First-principles data

We ran LAK with a full core hole on r²SCAN geometries on an O atom (neighbours Ga at 1.80 Å (which has 4 O), Zn at 1.95 Å (4 O), Ga at 1.95 Å (5 O)) in amorphous InGaZnO4 with a low mass density of 5.24 g cm⁻³ (defect-free, quenched sample 2, 1 eV broadening, energy scale calibrated to ZnO's measured peak) (remark: not checked against measurements; a learned potential made the glass) and found that its peak cross-section of the O K-edge absorption (the only peak) is 1.33 Mb.